[ωB97X-D3(BJ)] reaction of Ir(acac)(CO)₂ with AlCl₃ in the gas phase to give IrCl(CO)₂ and Al(acac)Cl₂, acac: acetylacetonate: change in entropy from reactants to products at 298 K and 1 bar = 19.3 J/(mol K)
[r2SCAN-D4//ωB97X-D3(BJ)] the gas-phase ion-pair formation e⁻ + WCl5(NEt2) → WCl5⁻ + NEt2⁺ (rearranged) + e⁻ (remark: not checked against measurements): thermodynamic threshold energy at 0 K = 4.33 eV
[HSE06 on r2SCAN geometries] amorphous oxide of In and Ga in the atomic ratio 1:2, O atom (bonded to 1 In and 2 Ga; 2.44 Å from the defect) at an O vacancy (charge 0; the missing O was bonded to 3 Ga; nearest metals Ga at 1.5 Å, In at 2.2 Å, Ga at 2.8 Å, Ga at 2.9 Å and Ga at 3.4 Å) (remark: such values missed their lab check; a learned potential made the glass): ¹⁷O quadrupolar coupling constant C_Q = -6.06 MHz
[r2SCAN+rVV10] otherwise H-saturated Si(110), reaction SiHCl3(g) → SiCl3* + H* (dissociative adsorption) at two top atoms that face each other across a trough (bare Si and bare Si), 1.25 nm² supercell (remark: this method missed its lab check on barriers): Ea from the adsorbed state = 0.25 eV, transition-state energy relative to the separated reactants = -0.06 eV, reverse activation barrier Ea(rev) = 2.24 eV, overall energy barrier (largest rise from any state to a later one) = 0.25 eV
[HISS] regular Ge–Ge linkage near the (001) Ge/GeO₂ interface (model #2), 0.3 Å into the Ge from interface 1, at a site bonded to 3 Ge + 1 O (remark: one site in one model; shallow levels aren't counted): stable defect charge state q from VBM to CBM of Ge = 0.00 e
[r2SCAN+rVV10] OH-terminated α-cristobalite SiO₂(101) with 4.9 single Si-OH groups per nm², gain peak (mostly the bend of OH bonded to Al and Si) in the infrared difference spectrum (after less before, reacting groups only, field normal to the surface, 20 cm-1 line width) of the step Al-O-H* + HfCl4 → Al-O-HfCl3* + HCl (earlier: AlMe3 monomer binds at O-H and loses Me as CH4, then H2O replaces the grafted group's Me with OH, releasing CH4 (twice)), 1.6 nm² surface cell (remark: such values missed their lab check in r2SCAN+rVV10; the product may have lower forms): ω_harm = 1213 cm-1
[r2SCAN+rVV10] initially bare α-Al2O3(1-102), after replacing 1.6 O per nm² by S, 1.22 nm² cell: highest occupied energy level in the top half of the slab with respect to vacuum = -6.18 eV, E_CBM − E_vac for the slab's top half = -2.19 eV
[r2SCAN] amorphous oxide of In and Zn in the atomic ratio 1:5, Zn atom (bonded to 4 O; 2.02 Å from the defect) at an O vacancy holding one H (charge +1; as H on metal; the missing O was bonded to 2 In and 2 Zn; nearest metals Zn at 2.0 Å, Zn at 2.0 Å, In at 2.2 Å, In at 2.9 Å and Zn at 3.2 Å) (remark: not checked against measurements; a learned potential made the glass; without the cell's charged background, about 0.2 eV higher per unit of positive charge; with the core hole its sign may differ): initial-state contribution to the Zn 1s binding energy shift from the average over Zn atoms in the defect-free film = 0.27 eV, Zn 1s BE shift (initial state only, same atom, defective minus pristine) = 0.42 eV